First-principles data

## Rh4CuAl5 [#187]
r2SCAN meta-GGA results
ab-plane electron-phonon resistivity at 300 K: 15.82 μΩ·cm
e-ph resistivity at 300 K (I ∥ c): 10.94 μΩ·cm
EPC constant λ: 0.359
mean free path of electrons at 300 K: 9.163 nm

## Ti2TaAl5 [I4/mmm]
SCAN+rVV10 results
calculated energy band gap: 0.00 eV

## TiZr4S3Se7 [#156]
r2SCAN+rVV10 results
formation energy from the elements: -1.60 eV per atom

## CdCN2 [#166], +3% biaxial strain in the (11-20) plane
DFT (PBEsol) results
wavenumber of the lowest-lying optical phonon at the Brillouin zone centre (negative if imaginary): 134.5 cm-1

## TiTaAl6 [#123]
HSE06 hybrid DFT results
D(E) averaged from about 0.2 eV below to about 0.2 eV above EF: 0.231 states/eV per atom

## Ba2CdF6 [#164], on the lattice of Ba2MgF6
DFT (PBEsol) results
remark: without LO-TO splitting
highest phonon wavenumber at q = 0 (without LO–TO splitting): 505 cm-1

## CuCl3 [#12], -3.6% uniaxial strain along [001]
PBEsol+DMFT results
calculated energy band gap: 0.00 eV

## NaI2 [#12]
DFT (PBEsol) results
mean atomic volume: 38.1 Å³ per atom